Ba2Br6Ca (Fm-3m, no. 225) by PBE -> mean atomic volume 33.7 Å3/atom
Na3AgO2 (Ibam) by r2SCAN -> ρ 4.03 g cm⁻³, E_hull (compound itself excluded from the hull) -32 meV per atom